Calculated properties

PBEsol on r2SCAN geometries gives an interstitial Ge atom in tantalum boride (TaB2) (No. 191) (remark: not checked against measurements; it pushes an atom of B off its site) a dissolution energy of Ge, referenced to bulk Ge of 9.83 eV. r2SCAN meta-GGA predicts that an O atom (bonded to 4 In; 3.87 Å from the defect) at an O vacancy (charge +2; the missing O was bonded to 2 In, 1 Ga and 1 Zn; nearest metals In at 2.0 Å, Zn at 2.0 Å, In at 2.4 Å, Ga at 2.6 Å and Ga at 3.6 Å) in amorphous In-Ga-Zn oxide (In:Ga:Zn = 2:3:1) (remark: such values missed their lab check; a learned potential made the glass; the sign means little, as η is near 1) has a ¹⁷O QCC (C_Q) of -1.82 MHz and an EFG tensor asymmetry of 0.95. r2SCAN+rVV10 predicts that the band of the antisymmetric N-C stretch of CH3 bonded to N (3 modes per cell) at the reacting site after the step Si-H* + Hf(NMe2)4 → Si-Hf(NMe2)3* + HNMe2 on hydrogen-covered (100) face of Si0.5Ge0.5 (2×1 phase, one H bound to each dimer atom) (simulation cell of 1.2 nm²) (remark: not checked against measurements; one random arrangement of the alloy; the product may have lower forms) has an IR band intensity per simulation cell (electric field along the surface normal) of 20 km/mol. optB88-vdW//rev-vdW-DF2 gives the reaction CH2CH* → CH2C* + H* on Al/Cu-terminated θ-CuAl2(101) (remark: the same calculation in rev-vdW-DF2 missed its lab check; the surface itself rearranges) an E_TS − E_IS, with the adsorbed reactant as initial state of 1.62 eV. HSE06 hybrid DFT gives the complex formed by O replacing N and Li replacing Ga in wurtzite GaN (No. 186) (spin state with total moment 1 μB for defect charge 0 and 0 μB for defect charge -1) (remark: such barriers missed their lab check, and real ones can be far lower) a classical activation energy for electron capture at charge 0, from the CC diagram of 0.82 eV. rev-vdW-DF2 predicts that the Mg_Al defect in the topmost plane of the Al-terminated (100) surface of NiAl (remark: this method missed its lab check on pure metals) has an E_seg (vs. equivalent site 5.7 Å deep, negative when this site is preferred) of -1.17 eV. ωB97M-V//r2SCAN+rVV10 gives the reaction Ga* + 3 HCl(g) + PEt3(g) → Ga vacancy holding 3 H + GaCl3(PEt3)(g) at a top Ga atom (originally bonded to 3 O) on clean (010) facet of β-Ga2O3 (cell area 1.37 nm²) (remark: not checked against measurements; the surface is metastable, as it has a lower form) an overall reaction energy, normalized per atom removed of -5.59 eV. rev-vdW-DF2 on r2SCAN+rVV10 geometries predicts that the reaction Si-C + HBr → Si-Br + H-C of one molecule with one Si-C bond in silicon oxycarbide (amorphous, 9 at% C, 0 at% H, model formula Si42C10O64) (minimum from a search over such bonds) (remark: the same calculation in r2SCAN+rVV10 missed its lab check on reaction energies; the glass is a bond-switching model) has a ΔE_rxn (vs. free molecule + empty glass, negative = favourable) of -2.11 eV. r2SCAN+rVV10 predicts that hexagonal wurtzite GaN with 4.17% anion-site As doping (Ga48N46As2 cell at its equilibrium lattice parameters) has an average effective coordination number of Ga of 3.9, an average bond length of Ga of 1.956 Å, an average effective coordination number of N of 4.0, an average bond length of N of 1.952 Å, an average effective coordination number of As of 4.1 and an average bond length of As of 2.298 Å. transition-state theory on rev-vdW-DF2 with r2SCAN+rVV10's prefactor gives one Na adatom on adsorbate-free anatase TiO2(101) (remark: the same calculation in r2SCAN+rVV10 missed its lab check on barriers) a hopping rate per path in the second easiest direction at 25 °C of 0.0018 s⁻¹, a hopping rate per path in the second easiest direction at 100 °C of 2.5 s⁻¹, a hopping rate per path in the second easiest direction at 250 °C of 9700 s⁻¹ and a hopping rate per path in the second easiest direction at 400 °C of 940000 s⁻¹. transition-state theory with Eckart tunneling on r2SCAN-D4//ωB97X-D3(BJ) predicts that the gas-phase abstraction Co(Me-amd)2 + H → Co(CH3NC(CH3)NCH2)(Me-amd) + H2 (Me-amd: N,N'-dimethylacetamidinate) (remark: not checked against measurements; spin-contaminated; part of the path wasn't followed, so the barrier may be higher; overstated, as the saddle lies below the reactants) has a log10 k at 100 °C (high-pressure limit, k in cm³ molecule⁻¹ s⁻¹) of -8.7, a log10 k at 200 °C (high-pressure limit, k in cm³ molecule⁻¹ s⁻¹) of -8.6, a log10 k at 300 °C (high-pressure limit, k in cm³ molecule⁻¹ s⁻¹) of -8.6 and a log10 k at 400 °C (high-pressure limit, k in cm³ molecule⁻¹ s⁻¹) of -8.5. HSE06 on r2SCAN geometries predicts that an O atom (bonded to 2 Ga and 1 Zn; 2.04 Å from the defect) at interstitial H (charge +1; as a hydroxyl; nearest metals Ga at 2.3 Å, Ga at 2.4 Å, Zn at 2.5 Å, Zn at 2.9 Å and Ga at 3.1 Å) in amorphous In-Ga-Zn oxide (In:Ga:Zn = 1:3:2) (remark: such values missed their lab check; a learned potential made the glass; includes a lasting rearrangement of the glass) has a ¹⁷O QCC (C_Q) of 4.87 MHz. rev-vdW-DF2//r2SCAN+rVV10 gives acetylacetone (enol) adsorbed on hydroxylated α-Al2O3(0001), with 5.1 terminal OH and 5.1 bridging OH per nm² (adsorbed as the whole molecule, 0.73 per square nanometre) (remark: not checked against measurements; a bond of the surface opens) a binding energy to the surface (negative if bound) of -1.30 eV. harmonic transition-state theory on RPBE//rev-vdW-DF2 predicts that the reaction MoCp2Cl2* + BH2* → MoCp2Cl* + BH2Cl* on Mo(110) (remark: further bonds break past the saddle) has a log₁₀(k_1/s⁻¹), forward step, per site with θ = 1 for each adsorbed reactant, T = 200 °C of 1.2, a log₁₀(k_1/s⁻¹), forward step, per site with θ = 1 for each adsorbed reactant, T = 300 °C of 3.1 and a log₁₀(k_1/s⁻¹), forward step, per site with θ = 1 for each adsorbed reactant, T = 400 °C of 4.5. r2SCAN meta-GGA gives an O atom (bonded to 3 In and 1 Zn; 3.55 Å from the defect) at an O vacancy (charge +2; the missing O was bonded to 3 In and 1 Zn; nearest metals Zn at 1.8 Å, In at 2.5 Å, In at 2.7 Å, In at 2.7 Å and Zn at 3.0 Å) in amorphous In-Zn-O with In:Zn = 1:1 (remark: such values missed their lab check; a learned potential made the glass; includes a lasting rearrangement of the glass) a ¹⁷O QCC (C_Q) of -2.59 MHz and an EFG tensor asymmetry of 0.42. binary-encounter-Bethe (BEB) theory on Hartree-Fock orbitals with an ωB97M-V threshold gives gaseous Sn(CH2tBu)Cl3 (name: trichloro(neopentyl)tin) (remark: this method missed its lab check) a maximum total electron-impact ionization cross section of 24.6 Å². binary-encounter-Bethe (BEB) theory on Hartree-Fock orbitals with an ωB97M-V threshold predicts that gaseous AsMe2(SiMe3) (name: dimethyl(trimethylsilyl)arsine) (remark: this method missed its lab check) has a maximum total electron-impact ionization cross section of 22.1 Å². r2SCAN on r2SCAN+rVV10 geometries gives the adsorbed product of the step O-H* + SiH3(NiPr2) → O-SiH3* + HNiPr2 on hydroxylated h-La2O3(0001) with 10.0 OH nm⁻² (adsorbed at a surface density of 0.83 × 10¹⁴ per cm²) (remark: one of several forms of this termination; the surface is metastable, as it has a lower form; the product may have lower forms) an adsorbate-induced vacuum level shift relative to the adsorbate-free surface of 0.22 eV. r2SCAN on HSE06 geometries predicts that the complex formed by N replacing O and Al replacing Hf in ordered Hf0.5Zr0.5O2 (No. 7) (polar orthorhombic phase, Hf and Zr in alternate (001) planes, charge -1, spin 1/2, on the O site with 2 Hf and 1 Zr at a mean 2.11 Å, about C1 symmetry, nucleus: N with 1 Al at 1.97 Å, 1 Hf at 2.23 Å and 1 Zr at 2.25 Å, part of the defect and with the most spin) (remark: this charge is never the stable one; in a test radical the isotropic part was over 25% off the all-electron value) has a ¹⁴N isotropic hyperfine coupling constant of 47.4 MHz and a nitrogen-14 anisotropic hyperfine parameter (A∥ − a)/2 of 37.9 MHz. PBEsol on HSE06 geometries predicts that a Ga dangling bond (backed by three N) with Si in place of the Ga (charge 0; 0.6 Å into the GaN from the interface at the Ga face (0001) of GaN; nearest its centre are Si at 0.0 Å, N at 1.9 Å and N at 1.9 Å) in a stack of SiO2 on the polar faces of GaN (remark: atoms' shifts narrowly missed their lab check; one small model of the interface) has a defect-induced initial-state Ga 2p binding-energy shift for one atom 3.3 Å from the defect center (2nd highest value among 3 site types at that distance) of 0.09 eV, a defect-induced initial-state Ga 2p binding-energy shift for one atom 3.3 Å from the defect center (highest value among 3 site types at that distance) of 0.17 eV, a defect-induced initial-state Ga 2p CLS of a single atom at 3.4 Å from the centre of the defect of 0.09 eV, a defect-induced initial-state N 1s CLS of a single atom at 3.4 Å from the centre of the defect of -0.05 eV and a defect-induced initial-state O 1s CLS of a single atom at 3.6 Å from the centre of the defect of 0.01 eV. r2SCAN-D4/SMD//B3LYP-D4 with 12 explicit outer waters gives the aqueous equilibrium [Ge(OH)4] + C7H6O3 ⇌ [Ge(C7H5O3)(OH)3(H2O)] (ligand, in any protonation state: salicylate) (remark: not checked against measurements, and ωB97M-V/SMD's mean absolute error on binding constants is 2.5 log units) a log10 equilibrium constant (25 °C) of -2.2. HSE06 hybrid DFT predicts that a Ge vacancy near the SiO2/Ge(001) interface (0.8 Å into the Ge from interface 1, at a site bonded to 2 Ge + 2 O) (remark: one site in one model; a metastable level; a nearby site is lower; a lower state of another sort isn't counted; includes a wider rearrangement of the stack; the carrier is trapped on other atoms nearby; not converged with the cell's size; this method missed its lab check) has a vertical CTL (-1 → -2) referenced to the Ge VBM of 0.90 eV, a structural relaxation energy after vertical charging, q = -1 to q = -2 of 0.30 eV, a vertical CTL (-2 → -1) referenced to the Ge VBM of 0.24 eV, a structural relaxation energy after vertical charging, q = -2 to q = -1 of 0.36 eV and an offset ΔQ of the potential energy minima in the configuration coordinate diagram, -1/-2 of 4.5 amu^½ Å. RPBE gives an isolated Ni adatom on strained Cu(100) (in-plane ε_xx = ε_yy = −1.5%) (remark: the same calculation in r2SCAN+rVV10 missed its lab check on metal adatoms) an adatom adsorption energy E_ads (gas-phase atom as zero, negative if bound) of -2.944 eV. RPBE ΔSCF on r2SCAN+rVV10 geometries predicts that a surface Ir atom (bonded to 9 Ir, and to S of the adsorbate; 1.0 Å below the adsorbate-free surface's top heavy atom) beside intact adsorbed SF4 on Ir(111), with a quarter layer of O in fcc hollows (2×2) (coverage 0.98 per nm²) (remark: its lab check passed, but had no case like this; at best metastable, as a reacted form is lower) has an Ir 4f7/2 core-level binding energy (CLBE, Fermi-level reference, aligned to one measured peak) of 60.54 eV and an Ir 4f7/2 core-level shift with respect to the substrate line of -0.27 eV.